{"compound": "2D Ga2Se3 monolayer of the α-In2Se3 structure type", "system": "at +4% biaxial strain, in a form that is polar, but stacked as AbBaC, on the polar form's lattice", "method": "r2SCAN meta-GGA", "remark": "not checked against measurements", "energy difference ΔE with respect to the polar phase [meV per 5-atom cell]": 2.55}
{"compound": "bare TiN(100)", "system": "butylphosphonic acid adsorbed, 1.16 nm² cell", "method": "r2SCAN+rVV10", "remark": "not checked against measurements; the adsorbed molecule has all but reacted", "energy of molecular adsorption, with negative values meaning bound [eV]": -1.80}